First-principles data

With r2SCAN (our DFT code, on VASP's structure, k points: 4), we obtain for the boron dopant replacing silicon at site 4 of atomic plane 3 (coordinated by 4 Si) at the interface between silicon and amorphous Ti0.50Si0.50, sample 14 a segregation energy E_seg from the bulk of -0.52 eV and an n-SBH change of 0.300 eV. Calculations on O adsorbed on monolayer Rh on Pt(111) under -1.3% strain with the mean of r2SCAN and BEEF-vdW yield an O adsorption energy at 1/4 ML coverage of -2.48 eV, a differential adsorption energy of oxygen on going from 1/4 to 1/2 monolayer of -1.93 eV, an incremental adsorption energy of O from 1/2 to 1 ML coverage of -1.29 eV, a ΔΦ at 1/4 ML of 0.41 eV, an out-of-plane O vibration frequency at 1/4 monolayer of 461 1/cm and an energy change on swapping the surface and subsurface layers under oxygen of 0.34 eV atom⁻¹. With BEEF-vdW (Quantum ESPRESSO, free layers: 2, k points: 12, layers: 4), we obtain for O2 on the Rh(111) surface strained by -2% with 1/2 monolayer of preadsorbed oxygen an O2 dissociation activation energy E_a of 0.63 eV, an E_ads(O2, dissociative) of -0.77 eV and a work function prior to adsorption of O2 of 6.61 eV. Calculations on the Ga-doped a-Ti0.50Si0.50/Si contact (wide sample 6, dopant on Si site 10 in the film, next to 5 Ti + 3 Si) with DFT-r2SCAN yield a ΔV on dopant incorporation of 0.843 Å^3, a residual energy after dopant removal of 0.0012 eV and a magnitude of the residual volume change after removing the dopant of 0.32 Å^3.